Task: estimate the rev-vdW-DF2 result for the acetylacetonate species Zn(C2H5)(acac) adsorbed on the (110) face of molybdenum (acac: acetylacetonate) (remark: some starts fell apart, so it may be short-lived).
Answer: change in zero-point energy upon adsorption -0.11 eV, net Bader charge of the adsorbate -1.26 e, adsorption-induced work function shift Δφ for a surface area of 1.75 nm² per adsorbate -0.51 eV and largest harmonic frequency of the adsorbed species 3072 cm-1

Q: What does rev-vdW-DF2 give for Al(N(CH3)2)F2 adsorbed on Al/Ni-terminated NiAl(110)?
A: The change in zero-point energy upon adsorption is 0.03 eV, the net Bader charge of the adsorbate is -0.34 e, the adsorption-induced work function shift Δφ for a surface area of 0.94 nm² per adsorbate is -0.08 eV and the largest harmonic frequency of the adsorbed species is 3007 cm-1.

Q: What does rev-vdW-DF2 give for CuF* on Cu(111)?
A: The change in zero-point energy upon adsorption is 0.02 eV, the net Bader charge of the adsorbate is -0.36 e, the adsorption-induced work function shift Δφ for a surface area of 0.9 nm² per adsorbate is 0.19 eV and the largest harmonic frequency of the adsorbed species is 380 cm-1.

Q: What does rev-vdW-DF2 give for adsorbed cyclo-C(CO)CHCHCHCH on the (211) surface of rhodium?
A: The change in zero-point energy upon adsorption is 0 eV, the net Bader charge of the adsorbate is -0.53 e, the adsorption-induced work function shift Δφ for a surface area of 1.07 nm² per adsorbate is -0.40 eV and the largest harmonic frequency of the adsorbed species is 3120 cm-1.

Task: estimate the rev-vdW-DF2 result for CH3I adsorbed on the Co/Si-terminated CoSi2(110) surface.
Answer: change in zero-point energy upon adsorption 0.02 eV, net Bader charge of the adsorbate 0.13 e, adsorption-induced work function shift Δφ for a surface area of 1.21 nm² per adsorbate -0.64 eV and largest harmonic frequency of the adsorbed species 3103 cm-1

Q: What does rev-vdW-DF2 give for SiCl3N(CH3)2/Mo3Si(110) (Si-terminated) (remark: an adsorbed state has a lower form, perhaps behind a barrier)?
A: The change in zero-point energy upon adsorption is 0.01 eV, the net Bader charge of the adsorbate is -0.02 e, the adsorption-induced work function shift Δφ for a surface area of 1.35 nm² per adsorbate is -0.55 eV and the largest harmonic frequency of the adsorbed species is 3021 cm-1.

Task: estimate the rev-vdW-DF2 result for HF adsorbed on Si-terminated tetragonal WSi2(112).
Answer: change in zero-point energy upon adsorption 0.03 eV, net Bader charge of the adsorbate -0.09 e, adsorption-induced work function shift Δφ for a surface area of 1.24 nm² per adsorbate 0.35 eV and largest harmonic frequency of the adsorbed species 3540 cm-1

Q: What does rev-vdW-DF2 give for AlClF2 adsorbed on the Al/Rh-terminated RhAl(110) surface (remark: some starts fell apart, so it may be short-lived)?
A: The change in zero-point energy upon adsorption is 0.02 eV, the net Bader charge of the adsorbate is -0.20 e, the adsorption-induced work function shift Δφ for a surface area of 1.01 nm² per adsorbate is 0.76 eV and the largest harmonic frequency of the adsorbed species is 812 cm-1.

Q: What does rev-vdW-DF2 give for Al(MeCp)I2 adsorbed on Al/Sc-terminated Al3Sc(111)?
A: The change in zero-point energy upon adsorption is -0.04 eV, the net Bader charge of the adsorbate is -1.02 e, the adsorption-induced work function shift Δφ for a surface area of 1.16 nm² per adsorbate is -0.19 eV and the largest harmonic frequency of the adsorbed species is 3128 cm-1.

Q: What does rev-vdW-DF2 give for SiHCl3 on Si-terminated C54-TiSi2(111) (remark: an adsorbed state has a lower form, perhaps behind a barrier; a pose with a barely broken bond is lower; some starts fell apart, so it may be short-lived)?
A: The change in zero-point energy upon adsorption is 0.02 eV, the net Bader charge of the adsorbate is -0.05 e, the adsorption-induced work function shift Δφ for a surface area of 1.36 nm² per adsorbate is -0.27 eV and the largest harmonic frequency of the adsorbed species is 2233 cm-1.

Task: estimate the rev-vdW-DF2 result for CHCCHCO* on Ru(10-11).
Answer: change in zero-point energy upon adsorption 0.06 eV, net Bader charge of the adsorbate -1.17 e, adsorption-induced work function shift Δφ for a surface area of 0.93 nm² per adsorbate -0.41 eV and largest harmonic frequency of the adsorbed species 3083 cm-1

Q: What does rev-vdW-DF2 give for HN(CH3)2* on Ni(111)?
A: The change in zero-point energy upon adsorption is 0.06 eV, the net Bader charge of the adsorbate is 0.11 e, the adsorption-induced work function shift Δφ for a surface area of 0.85 nm² per adsorbate is -1.25 eV and the largest harmonic frequency of the adsorbed species is 3298 cm-1.

Task: estimate the rev-vdW-DF2 result for IrCl3 adsorbed on Ir(111).
Answer: change in zero-point energy upon adsorption 0.04 eV, net Bader charge of the adsorbate -0.41 e, adsorption-induced work function shift Δφ for a surface area of 1.03 nm² per adsorbate 0.32 eV and largest harmonic frequency of the adsorbed species 347 cm-1

Task: estimate the rev-vdW-DF2 result for C2H6 adsorbed on Ni-terminated δ-Ni2Si(100) (axes b < a < c).
Answer: change in zero-point energy upon adsorption 0.01 eV, net Bader charge of the adsorbate 0.01 e, adsorption-induced work function shift Δφ for a surface area of 1.05 nm² per adsorbate -0.44 eV and largest harmonic frequency of the adsorbed species 3016 cm-1

Q: What does rev-vdW-DF2 give for SiBr3CH3 adsorbed on the (110) facet of tetragonal-phase MoSi2 terminated by molybdenum and silicon?
A: The change in zero-point energy upon adsorption is 0 eV, the net Bader charge of the adsorbate is -0.76 e, the adsorption-induced work function shift Δφ for a surface area of 1.25 nm² per adsorbate is 0.00 eV and the largest harmonic frequency of the adsorbed species is 3034 cm-1.

Task: estimate the rev-vdW-DF2 result for TaCl3/TaSi2(10-12) (Si-terminated) (remark: the surface itself rearranges).
Answer: change in zero-point energy upon adsorption 0.03 eV, net Bader charge of the adsorbate -0.29 e, adsorption-induced work function shift Δφ for a surface area of 1.53 nm² per adsorbate 0.25 eV and largest harmonic frequency of the adsorbed species 332 cm-1

Q: What does rev-vdW-DF2 give for TaF3 adsorbed on Al-terminated Al3Ta(110)?
A: The change in zero-point energy upon adsorption is 0.01 eV, the net Bader charge of the adsorbate is -1.71 e, the adsorption-induced work function shift Δφ for a surface area of 1.4 nm² per adsorbate is 0.16 eV and the largest harmonic frequency of the adsorbed species is 460 cm-1.

Q: What does rev-vdW-DF2 give for C2H4 adsorbed on the Si/Ti-terminated Ti5Si3(0001) surface (remark: the program warned about an electronic state)?
A: The change in zero-point energy upon adsorption is 0 eV, the net Bader charge of the adsorbate is -0.90 e, the adsorption-induced work function shift Δφ for a surface area of 1.44 nm² per adsorbate is -0.07 eV and the largest harmonic frequency of the adsorbed species is 3072 cm-1.

Task: estimate the rev-vdW-DF2 result for SiBr(CH3)3* on W(110).
Answer: change in zero-point energy upon adsorption 0 eV, net Bader charge of the adsorbate 0.00 e, adsorption-induced work function shift Δφ for a surface area of 1.14 nm² per adsorbate -1.19 eV and largest harmonic frequency of the adsorbed species 3034 cm-1

Q: What does rev-vdW-DF2 give for Ni(tmeda)Cl2 adsorbed on Ni/Si-terminated NiSi(010) (axes b < a < c) (tmeda: tetramethylethylenediamine) (remark: some starts fell apart, so it may be short-lived)?
A: The change in zero-point energy upon adsorption is 0 eV, the net Bader charge of the adsorbate is -0.43 e, the adsorption-induced work function shift Δφ for a surface area of 1.73 nm² per adsorbate is -1.15 eV and the largest harmonic frequency of the adsorbed species is 3061 cm-1.

Task: estimate the rev-vdW-DF2 result for SiF4 on MnP-type RhSi(011), Si-terminated, in the b < a < c axis setting.
Answer: change in zero-point energy upon adsorption 0.02 eV, net Bader charge of the adsorbate -0.06 e, adsorption-induced work function shift Δφ for a surface area of 1.58 nm² per adsorbate 0.00 eV and largest harmonic frequency of the adsorbed species 977 cm-1

Q: What does rev-vdW-DF2 give for AlH2Cp adsorbed on Al-terminated γ-TiAl(110) (remark: a bond is so stretched that an adsorbate may be little more than its pieces; some starts fell apart, so it may be short-lived)?
A: The change in zero-point energy upon adsorption is 0.05 eV, the net Bader charge of the adsorbate is -1.33 e, the adsorption-induced work function shift Δφ for a surface area of 1.37 nm² per adsorbate is -0.31 eV and the largest harmonic frequency of the adsorbed species is 3135 cm-1.

Task: estimate the rev-vdW-DF2 result for the cyclic surface species cyclo[CH2CH2CH2CH2CH2] on the mixed aluminum/cobalt-terminated CoAl(110) face.
Answer: change in zero-point energy upon adsorption -0.05 eV, net Bader charge of the adsorbate -0.04 e, adsorption-induced work function shift Δφ for a surface area of 0.91 nm² per adsorbate -0.66 eV and largest harmonic frequency of the adsorbed species 2995 cm-1

Q: What does rev-vdW-DF2 give for CH2NH adsorbed on Si-terminated NiSi2(111)?
A: The change in zero-point energy upon adsorption is 0.06 eV, the net Bader charge of the adsorbate is -1.23 e, the adsorption-induced work function shift Δφ for a surface area of 1.15 nm² per adsorbate is -0.33 eV and the largest harmonic frequency of the adsorbed species is 3435 cm-1.